Crystal & Symmetry & System & Theory & Remark & γ$_{surf}$ [J/m2] \\
\hline
Ni$_6$SiAs(112) surface & P4/mmm, No. 123 & spin-paired calculation & DFT-r2SCAN & - & 1.7 \\
BaYCuTe$_3$(010) surface & Cmcm, No. 63 & - & r²SCAN+rVV10 & - & 0.6 \\
SrPd$_4$Ga$_6$(21$\bar{3}$0) surface & P$\bar{6}$m2, No. 187 & - & DFT-r2SCAN & - & 1.0 \\
Ru$_3$Si(221) surface & Fm$\bar{3}$m, No. 225 & - & DFT-r2SCAN & perhaps lowered by a distortion & 1.9 \\
Sr2GaSbO6 & I4/m & (001) surface & r²SCAN+rVV10 & - & 1.5 \\
AgMg$_2$GaTe$_4$(102) surface & I$\bar{4}$2m, No. 121 & - & r²SCAN+rVV10 & - & 0.5 \\
KY(SeO$_3$)$_2$(101) surface & Pnma, No. 62 & - & DFT-r2SCAN & - & 0.3 \\
Li$_3$MgGa$_2$(0001) surface & P6$_3$/mmc, No. 194 & - & DFT-r2SCAN & - & 0.6 \\
NiZn$_4$(110) surface & P2$_1$3, No. 198 & spin-paired calculation & DFT-r2SCAN & - & 1.3 \\
ordered TiGe$_{0.25}$Si$_{1.75}$(211) surface & I2$_1$2$_1$2$_1$, No. 24 & - & DFT-r2SCAN & - & 1.9 \\
CaCd2Sb2 & P-3m1 & (0001) surface & DFT-r2SCAN & - & 0.4 \\
Ba$_3$SeO$_6$(31$\bar{1}$) surface & C2/m, No. 12 & - & DFT-r2SCAN & - & 0.6 \\
NiRhSn$_4$(112) surface & P4/mmm, No. 123 & spin-paired calculation & DFT-r2SCAN & - & 0.8 \\
AlSb & F-43m & (211) surface & r²SCAN+rVV10 & may be polar & 1.0 \\
CdZn4O5 & Cmc21 & (510) surface & DFT-r2SCAN & - & 1.1 \\
Ca$_3$ZnO(001) surface & I4/mcm, No. 140 & - & DFT-r2SCAN & - & 0.6 \\
Sm-type terbium metal(01$\bar{1}$5) surface & - & - & r²SCAN+rVV10 & - & 1.2 \\
chlormanganokalite (potassium hexachloromanganate(II)) & - & (01$\bar{1}$2)-oriented surface & DFT-r2SCAN & - & 0.3 \\
La$_3$In$_2$Ga$_3$O$_{12}$(211) surface & Ia$\bar{3}$d, No. 230 & - & DFT-r2SCAN & may be polar & 1.5 \\
La$_2$ZnO$_4$(131) surface & Cmce, No. 64 & - & DFT-r2SCAN & - & 1.0 \\
Mg$_2$Ge$_3$O$_8$(10$\bar{1}$0) surface & P6$_3$mc, No. 186 & - & r²SCAN+U & - & 1.3 \\
Sr$_2$Pb$_3$O$_8$(31$\bar{1}$) surface & C2/m, No. 12 & - & DFT-r2SCAN & - & 0.7 \\
orthorhombic magnesium germanium nitride(210) surface & - & - & DFT-r2SCAN & - & 2.0 \\
Cu$_2$GeO$_3$(100) surface & Cmc2$_1$, No. 36 & - & DFT-r2SCAN & - & 0.5 \\